wurtzite BP (P63mc), neutral P-on-B antisite, 36-atom cell, B-rich by PET-OMat-S (machine-learned potential) → formation energy 3.3 eV
Bi3TiBa (P6_3/mmc), calcium at the barium position, 1 in 6 by r2SCAN+rVV10 (remark: doubtful: it includes the strain energy of another functional's geometry) → substitution energy 1.3 eV
CrNb4ZrC6 (P2/m), neutral native carbon interstitial, 24-atom cell by HSE12s (remark: not the ground state) → density of states within about 0.4 eV of the Fermi level 0.255 states/eV per atom, spin polarisation near the Fermi level 2.17 %, net spin moment of the cell 4.624 μB, largest spin moment on one atom 2.365 μB
HMnCl3 (P-1), sheet, 1 layer by LDA (remark: not the ground state) → largest spin moment on one atom 4.577 μB